Simulation summary

crystal & case & theory & remark & result \\
\hline
a-SiO2 (4.1 OH/nm²) & reaction [C4H10O2Si]H* + RuO4 → [C4H10O2Si]ORuO2(OH)* at a full inhibitor layer of butyltrihydroxysilane (bound by Si(nBu)(OH)3 + H* → SiC4H11O2* + H2O; 2.8 per nm²), 1.45 nm² cell, gas at 10 Pa & transition-state theory on rev-vdW-DF2//r²SCAN+rVV10 & not checked against measurements; one patch of a glass that a learned potential made; the slab has a lower form; with estimated vibrations & Arrhenius activation energy for reaction from the adsorbed state (250 °C) 0.98 eV; log k (base 10, k in s⁻¹) for the surface reaction from the adsorbed state at 250 °C 2.8; decadic logarithm of the reverse reaction rate constant, k in s⁻¹, at 250 °C 1.2; log10 of the one-way (forward) rate per site in s⁻¹ at 250 °C, with no reverse reaction -6.3 \\
a-Si3N4 slab terminated by NH2 (4.3 nm⁻²) and NH (4.3 nm⁻²) & reaction NH2* + EtSH → SEt* + NH3 (EtSH = ethanethiol), 1.16 nm² cell, gas at 10 Pa & transition-state theory on rev-vdW-DF2//r²SCAN+rVV10 & this method missed its lab check on sticking probabilities; its edge-sharing tetrahedra may be unusually reactive; one patch of a glass that a learned potential made; the slab has a lower form & Arrhenius activation energy for reaction from the adsorbed state (250 °C) 1.08 eV; log k (base 10, k in s⁻¹) for the surface reaction from the adsorbed state at 250 °C 1.4; decadic logarithm of the reverse reaction rate constant, k in s⁻¹, at 250 °C 0.8; log10 of the reactive sticking probability at 250 °C -10.1 \\